Simulation summary

We ran HSE06+D3(BJ) on HfS10Ti3V (space group P3m1) and found that its magnetization M is 0.07 μ_B/atom.

We ran DFT (r2SCAN) on Fe2PdNi6 (space group C2/m) and found that its magnetization M is 1.18 μ_B/atom.

We ran DFT (PBEsol) on Au9MnNb2 (space group P4/mmm) (remark: doubtful) and found that its magnetization M is 0.61 μ_B/atom.

When Mn3AuN (space group P-4m2) is calculated with vdW-DF-C09, the magnetization M is 0.00 μ_B/atom.

When GePbV (space group P3112) is calculated with WC (remark: doubtful: the smearing may have much effect on the result), the magnetization M is 0.07 μ_B/atom.

We ran hybrid DFT (HSE06) on C2CuK2O6 (space group Fdd2) (at 3 GPa) and found that its magnetization M is 0.09 μ_B/atom.

When VFe (space group P4/mmm) is calculated with mTASK (remark: doubtful), the magnetization M is 0.84 μ_B/atom. Experiment gives VFe (CuZn type, Pm-3m) a saturation moment per atom of 0.49 μB (0 K, ordered state).

We ran DFT (r2SCAN) on B19 AuTi (under uniaxial strain of +1.5% in the [010] direction, other dimensions fixed) and found that its magnetization M is 0.59 μ_B/atom.

When Ba2NiF6 (space group P-3m1) is calculated with hybrid DFT (HSE06), the magnetization M is 0.22 μ_B/atom.

We ran MS-B86bl on Co8Ir2NiRh (space group C2) and found that its magnetization M is 1.37 μ_B/atom.

We ran TASK on MnPtSSe3 (space group Pm) (two-up, one-down spin sequence) and found that its magnetization M is 0.17 μ_B/atom.

When MnPd5Si (space group P4/mmm) (+2.4% isotropic strain within the (001) plane) is calculated with TPSS, the magnetization M is 0.60 μ_B/atom.

When Fe5PdPt6 (space group Cmmm) is calculated with DFT (PBEsol), the magnetization M is 1.43 μ_B/atom.

When SmSF (space group P4/nmm) (at 16 GPa) is calculated with DFT (r2SCAN), the magnetization M is 1.67 μ_B/atom.

When Mn4Ni5 (space group I4/mmm) (+3% biaxial strain parallel to (001), zero out-of-plane strain) is calculated with DFT (PBEsol) (remark: not the ground state), the magnetization M is 1.63 μ_B/atom.

When Ti4S5Se2Te (space group P3m1) (on the lattice of Mo4S5Se2Te) is calculated with rev-vdW-DF2, the magnetization M is 0.03 μ_B/atom.

We ran optB88-vdW on Se8SnTa2V (space group P3m1) (uniaxial strain ∥ [11-20]: -2%) and found that its magnetization M is 0.09 μ_B/atom.

When AuFePd6 (space group P4/mmm) is calculated with DFT (r2SCAN), the magnetization M is 0.64 μ_B/atom.

When Pt2Se3Te3V (space group P3m1) is calculated with r²SCAN+D3(BJ), the magnetization M is 0.18 μ_B/atom.

When AgCr4O8Zn (space group F-43m) is calculated with DFT (r2SCAN), the magnetization M is 0.79 μ_B/atom.

We ran HISS on O4TiV (space group Pmn21) and found that its magnetization M is 0.17 μ_B/atom.

We ran DFT (PBEsol) on TaFe6In (space group P4/mmm) and found that its magnetization M is 1.46 μ_B/atom.

When F6FeRb (space group R-3m) (magnetic configuration: parallel) is calculated with DFT (PBEsol), the magnetization M is 0.38 μ_B/atom.

We ran DFT (PBEsol) on Co2Cu2Ni (space group R-3m) and found that its magnetization M is 0.77 μ_B/atom.

When Fe5PdPt4 (space group Pmmm) is calculated with DFT (PBEsol), the magnetization M is 1.60 μ_B/atom.

When NaTlMnH6 (space group F-43m) is calculated with TASK (remark: not the ground state), the magnetization M is 0.33 μ_B/atom.

When Co8Fe4SnSi3 (space group Pm-3m) is calculated with r²SCAN-L, the magnetization M is 1.43 μ_B/atom.

We ran optB86b-vdW on Fe4Ir2GaGe (space group P-4m2) and found that its magnetization M is 1.22 μ_B/atom.

When Br6KRe (space group R-3) (-1% isotropic strain within the (0001) plane) is calculated with OFR2, the magnetization M is 0.25 μ_B/atom.

When FePt3Zn2 (space group P4/mmm) is calculated with DFT (r2SCAN), the magnetization M is 0.63 μ_B/atom.

When O6PbRuTi2 (space group Fm-3m) (at 8 GPa) is calculated with optB86b-vdW, the magnetization M is 0.40 μ_B/atom.

We ran WC on Ca2MnO3 (space group Immm) and found that its magnetization M is 0.00 μ_B/atom.